1. CsRbMn2Br6 (space group P-6m2): r2SCAN (remark: not the ground state) average volume per atom 33 Å³ per atom
2. HfVO4 (space group C2/m), (100) surface, 12.1 Å film: HSE06 conduction band minimum below the vacuum level 3.5 eV
3. Pd5Ti2 (space group C2/c), (001) surface, film thickness 7.1 Å: SevenNet-0 (machine-learned potential) (remark: doubtful) surface energy σ 1.4 J/m^2
4. scheelite LaNbO4, hafnium substituting for niobium, 25% Hf doping: PBEsol total magnetic moment per cell 1 μB, maximum local spin moment 0.121 μB
5. PtNi2 (space group I41/amd): r2SCAN (remark: doubtful) average volume per atom 12 Å³ per atom
6. Cl3GeK (space group P21/m), antimony substituting for germanium, 1/6 substitution: HSE06 substitution energy E_sub 1.4 eV
7. La4SbSe2Sn (space group P2/m), neutral antisite tin on the selenium sublattice (site 2 of 2), 32-atom simulation cell: PBEsol mean density of states in a window of roughly ±0.4 eV centred on E_F 0.388 states/eV per atom
8. ZrAu2Ga (space group Fm-3m): optB88-vdW mean density of states in a window of roughly ±0.4 eV centred on E_F 0.391 states/eV per atom
9. Cd2SeTe2Zn (space group Cmc21), (100) surface, film thickness 13.2 Å: LDA computed smallest valence-to-conduction band gap at the same k-point 1.274 eV
10. A15 Cr3Rh (space group Pm-3n): r2SCAN (remark: doubtful: the cells may be in different spin or electronic states, so their differences needn't come from the stated change) mean density of states in a window of roughly ±0.4 eV centred on E_F 1.377 states/eV per atom
11. Al2As5BIn2 (space group R3m), (11-20) surface, film thickness 6.0 Å: HSE06 (remark: doubtful: it includes the strain energy of another functional's geometry) surface energy σ 0.4 J/m^2
12. Mo3Nb4V2 (space group P-3m1), (10-10) surface, film thickness 15.5 Å: r2SCAN mean nearest-neighbour (NN) spacing 2.627 angstrom, film thickness (nucleus to nucleus) 14.12 angstrom, shortest interatomic distance d_min 2.449 angstrom